Computed values

revPBE0 predicts that the neutral V_Ga defect (site 3 of 3) in monoclinic Ga3AlN3P (Pm, monoclinic) (32-atom cell) has a theoretical largest spacing between adjacent energy levels near the Fermi level of 1.271 eV, a theoretical highest occupied to lowest unoccupied eigenvalue gap of 0.854 eV, a M_tot per cell of 1 Bohr magnetons and a max. atomic spin moment m_s of 0.617 Bohr magnetons.

MS1 gives TaNbAl2 (P4/mmm) an electronic DOS in a window of about ±0.4 eV centered on the Fermi energy of 0.469 states/eV per atom.

r2SCAN predicts that the (110) surface of In8Sn3 (C2/m) (13.0 Å film) has a surface energy σ of 0.36 J/m^2.

rMS-RPBEl predicts that tetragonal VWGeSi3 (P4mm, tetragonal) (remark: doubtful: it includes the strain energy of another functional's geometry) has a formation energy of -0.29 eV atom⁻¹.